Computed values

Task: estimate the r²SCAN result for Cr2FeGaN (space group No. 123).
Answer: volume 12.1 Å³ per atom

Task: estimate the r²SCAN result for CaO4PdSc (space group No. 15).
Answer: volume 12.6 Å³ per atom

Q: What does r2SCAN+U give for AuK2O6Pu (space group No. 139)?
A: The volume is 15.5 Å³ per atom.

Task: estimate the r²SCAN result for ScCr6Ge6 (space group Amm2).
Answer: volume 15.2 Å³ per atom